{"formula": "orthorhombic BeSiAs₂", "sg": "Amm2", "xc": "DFT-PBEsol", "remark": "without LO-TO splitting", "highest phonon wavenumber at q = 0 (without LO–TO splitting) [cm^-1]": 584}
{"formula": "monoclinic Ge₆Se₅Te", "sg": "C2/m", "case": "ε_biax = -2% in the (010) plane", "xc": "DFT (r2SCAN)", "volume per atom [Å³/atom]": 22.7}
{"formula": "La2NiO4", "sg": "I4/mmm", "xc": "DFT-PBEsol", "remark": "not the ground state", "magnetic moment [μB per atom]": 0.07}
{"formula": "rhombohedral platinum gallium tin oxide (PtGa₂SnO₆)", "sg": "R3", "xc": "DFT (r2SCAN)", "formation energy per atom [eV atom⁻¹]": -1.33}
{"formula": "rhombohedral palladium copper tin antimonide (Pd₃CuSn₂Sb₆)", "sg": "R3̄", "xc": "AM05", "remark": "doubtful: it includes the strain energy of another functional's geometry", "formation energy per atom [eV atom⁻¹]": -0.22}
{"formula": "rhombohedral potassium chromium selenide (KCrSe₂)", "sg": "R3̄m", "xc": "WC", "highest spin magnetic moment among all atomic sites [Bohr magnetons]": 2.810, "magnetocrystalline anisotropy energy (MAE, easy axis positive) [meV/atom]": 0.011, "MCA energy density (+ easy axis, − easy plane) [MJ/m³]": 0.077, "M_orb for the most magnetic atomic species [Bohr magnetons]": -0.001}
{"formula": "hexagonal Ga₄SbAs₃", "sg": "P6₃mc", "xc": "DFT (r2SCAN)", "formation energy per atom [eV atom⁻¹]": -0.37}
{"formula": "cubic rubidium silver ruthenium fluoride (Rb₂AgRuF₆)", "sg": "Fm3̄m", "xc": "PBEsol+DMFT", "maximum long-time d-shell magnetic moment in the paramagnetic phase [Bohr magnetons]": 0.967, "largest instantaneous d-shell moment m_inst [Bohr magnetons]": 1.242}
{"formula": "orthorhombic Hg₂Mn₃Se₄Te", "sg": "Imm2", "xc": "DFT (r2SCAN)", "formation energy per atom [eV atom⁻¹]": -0.59}
{"formula": "tetragonal Sc₄MoIr₃ intermetallic", "sg": "I4/mmm", "xc": "PET-OMat-S (machine-learned potential)", "lowest q = 0 optical phonon frequency ν_opt (minus sign if imaginary) [cm^-1]": 99.22}
{"formula": "TaN", "sg": "P-62m", "case": "+3% uniaxial strain along [1-100]", "xc": "DFT (r2SCAN)", "elastic strain energy [meV/atom]": 13.81, "uniaxial stress (+ tensile, − compressive) [GPa]": 12.99}
{"formula": "orthorhombic yttrium scandium gallium nitride (YScGaN₃)", "sg": "Imm2", "case": "pressurized to 10 GPa", "xc": "DFT-PBEsol", "me* [mₑ]": 0.32}
{"formula": "orthorhombic CuC₂N₃", "sg": "Cmcm", "case": "[001], [100] shear strain component = +2.4%", "xc": "HSE06+D3(BJ)", "calculated electronic band gap [eV]": 3.42}
{"formula": "rhombohedral lanthanum yttrium oxide (LaYO₃)", "sg": "R3̄", "case": "ε_biax = +1.5% in the (112̄0) plane", "xc": "DFT (r2SCAN)", "remark": "doubtful", "hole effective mass (harmonic mean over directions) [mₑ]": 1.537}
{"formula": "Fe6GaCd", "sg": "P4/mmm", "case": "on the lattice of Fe6GaIn", "xc": "DFT-PBEsol", "C13 [GPa]": 154.6, "C33 [GPa]": 176.2, "C44 [GPa]": 122.1, "highest spin magnetic moment among all atomic sites [Bohr magnetons]": 2.556, "Poisson's ratio (Voigt–Reuss–Hill average)": 0.351}
{"formula": "monoclinic Mg₄Te₂I₃Br", "sg": "Cm", "xc": "EV93", "hole effective mass (harmonic mean over directions) [mₑ]": 0.496}
{"formula": "monoclinic Al₃TeSe₂", "sg": "C2/m", "xc": "HSE06+D3", "mean Al-site bond distance (CN = 4) [Å]": 2.528}
{"formula": "BaCa3Ge4O12", "sg": "Pm", "case": "-3.6% biaxial strain in the (100) plane", "xc": "DFT-PBEsol", "remark": "doubtful", "hole effective mass (harmonic mean over directions) [mₑ]": 1.108, "elastic strain energy [meV/atom]": 33.88}
{"formula": "trigonal chromium selenide (Cr₂Se₃)", "sg": "P3̄1c", "xc": "DFT-PBEsol", "formation energy per atom [eV atom⁻¹]": -0.47, "experimental value": "Cr2Se3 (γ): formation enthalpy = -246.7 kJ/mol (298 K)"}
{"formula": "C14H8AuAs6O2", "sg": "P-1", "case": "at 3 GPa", "xc": "DFT (LDA)", "calculated electronic band gap [eV]": 0.00}
{"formula": "delta-WN", "case": "[0001], [11̄00] shear strain component = +2.25%", "xc": "OFR2", "electronic DOS in a window of about ±0.2 eV centered on the Fermi energy [states/eV per atom]": 0.517, "average Fermi velocity [10⁵ m/s]": 6.946, "elastic strain energy [meV/atom]": 1.869, "shear stress τ [GPa]": 2.628}
{"formula": "rhombohedral Co₄Ag₃ intermetallic", "sg": "R3̄m", "xc": "DFT-PBEsol", "magnetic moment [μB per atom]": 0.95}
{"formula": "hexagonal scandium oxide (Sc₃O)", "sg": "P6₃22", "case": "ε_biax = +0.5% in the (0001) plane", "xc": "DFT (r2SCAN)", "volume per atom [Å³/atom]": 18.1}
{"formula": "AgHg2GaSe2S2", "sg": "P1", "xc": "TM", "remark": "doubtful: it includes the strain energy of another functional's geometry", "formation energy per atom [eV atom⁻¹]": -0.27}
{"formula": "tetragonal Ru₂AgNiAl₄ intermetallic", "sg": "P4mm", "xc": "hybrid DFT (HSE06)", "K0 [GPa]": 157}
{"formula": "rhombohedral Nb₂PtCo₃ intermetallic", "sg": "R3̄m", "case": "uniaxially strained by -1% along [11̄00]", "xc": "MACE-MPA-0 (machine-learned potential)", "elastic strain energy [meV/atom]": 0.972, "uniaxial stress (+ tensile, − compressive) [GPa]": -2.248}
{"formula": "monoclinic CH₇N₇O₄", "sg": "Pc", "xc": "r2SCAN+D3(BJ)", "minimum first-shell coordination distance d_min of H [Å]": 1.008, "first-shell H bond distance (max.) [Å]": 1.018}
{"formula": "orthorhombic Al₃Si₅N₉O", "sg": "Pbcm", "xc": "DFT-PBEsol", "me* [mₑ]": 0.33}
{"formula": "monoclinic zirconium selenide (ZrSe₃)", "sg": "P2₁/m", "case": "uniaxially strained by -0.8% along [001]", "xc": "r2SCAN+D3(BJ)", "elastic strain energy [meV/atom]": 0.247, "uniaxial stress (+ tensile, − compressive) [GPa]": -0.363}
{"formula": "trigonal Ni₂Pd₄Cu₃Sn₃ intermetallic", "sg": "P3m1", "case": "pressurized to 6 GPa", "xc": "DFT (r2SCAN)", "electronic DOS in a window of about ±0.4 eV centered on the Fermi energy [states/eV per atom]": 0.437}
{"formula": "monoclinic Y₆O₃N₂", "sg": "C2/m", "xc": "SevenNet-l3i5 (machine-learned potential)", "remark": "without LO-TO splitting", "highest phonon wavenumber at q = 0 (without LO–TO splitting) [cm^-1]": 432}
{"formula": "rhombohedral indium gallium arsenide (InGa₆As₇)", "sg": "R3m", "case": "ε_biax = -0.8% in the (0001) plane", "xc": "hybrid DFT (HSE06)", "volume per atom [Å³/atom]": 23.3}